First-principles data

At the r²SCAN+rVV10 level, ZrTiSe$_2$Te$_2$ in P3m1, no. 156 (+0.5% uniaxial strain along [11-20]) shows a theoretical energy band gap of 0.0 eV.